reaction 6 MoOCl3(g) → Mo(s) + 4 MoOCl4(g) + MoO2Cl2(g) by optB88-vdW//rev-vdW-DF2 (remark: this method missed its lab check, putting depositions too far uphill) → electronic reaction energy ΔE_r -0.93 eV, reaction free energy at 200 °C with each gas at 1 bar 1.02 eV, reaction free energy at 300 °C with each gas at 1 bar 1.40 eV, reaction free energy at 400 °C with each gas at 1 bar 1.79 eV